r2SCAN+SOC run on (001) Au1 Cu2 Pd2 surface (C2/m), 4.3 Å film finished: density of electronic states g(E) within roughly 0.2 eV on either side of the Fermi level = 0.517 states/eV per atom
PET-OMat-S (machine-learned potential) run on Sc4Ta2B3C (P1) finished: formation enthalpy = -0.3 eV/atom